DFT results

formula & symmetry & case & method & energy of formation [eV per atom] \\
\hline
ScW2Ge & P-1, #2 & - & r²SCAN & -0.38 \\
Sc3MoN5 & P-1, #2 & NSP calculation & r²SCAN & -1.54 \\
ordered In0.5GaAl0.5O3 & Pbca, #61 & - & r²SCAN & -2.28 \\
YCrO3 (yttrium orthochromite) & R3c, #161 & - & r2SCAN+U & -3.17 \\
Y2MoO5(O2) & P21/c & no spin & r2SCAN+rVV10 & -2.78 \\
Mn3CoP3 & Pm, #6 & - & r2SCAN+rVV10 & -0.58 \\
Cu3SnO4 & C2/m, #12 & - & r2SCAN+U+rVV10 & -1.13 \\
In2W2O5 & C2/m, #12 & - & r²SCAN & -1.65 \\
Fe4GaSb & P3m1, #156 & - & r2SCAN+rVV10 & 0.11 \\
BaMnSc2S5 & Pnma & - & r²SCAN & -2.00 \\
YFe2SiC & Cmcm, #63 & - & r²SCAN & -0.45 \\
Sn2WO7 & Pmma, #51 & - & r2SCAN+rVV10 & -1.93 \\
YFe3Al2 & P6/mmm, #191 & - & r²SCAN & -0.23 \\
GeTaS4 & P2/m, #10 & - & r2SCAN+rVV10 & -0.78 \\
PdF4 (palladium(IV) fluoride) & Fdd2, #43 & - & r²SCAN & -1.37 \\
Y2C3Sb & C2/m, #12 & - & r2SCAN+rVV10 & -0.57 \\
CsCl-type LaIn & Pm-3m & - & r²SCAN & -0.64 \\
Zr10RhSnSb4 & I422, #97 & - & r²SCAN & -0.75 \\
NaSbO3 & C2/c & - & r²SCAN & -1.74 \\
Al4Si3 & P-4m2, #115 & - & r²SCAN & 0.15 \\
AlTi3N5 & P63/mmc, #194 & - & r²SCAN & -1.50 \\
KOsBeH7 & C2, #5 & - & r²SCAN & -0.22 \\
CuAl2SbO6 & P-1 & - & r2SCAN+rVV10 & -2.30 \\
SnSi6 & P21/m, #11 & - & r²SCAN & 0.06 \\